Computed values

crystal & symmetry & case & method & remark & result \\
\hline
LiVSe2 & R3m & (0001) in-plane biaxial strain of +0.75% & DFT (PBEsol) & - & m_h* (harmonic average over directions) 1.228 mₑ; E_strain 1.005 meV per atom; average of the two in-plane principal stresses (tension taken as positive) 1.300 GPa \\
Ca2P2O7 (dicalcium diphosphate) & C2/m & - & r2SCAN+D3(BJ)-ATM & - & m_h* (harmonic average over directions) 2.537 mₑ \\
BAlN2 & Pca21 & (001) in-plane biaxial strain of +3% & DFT-LDA & - & m_h* (harmonic average over directions) 0.700 mₑ \\
diboron trioxide-I & - & - & DFT-LDA & doubtful & m_h* (harmonic average over directions) 3.606 mₑ \\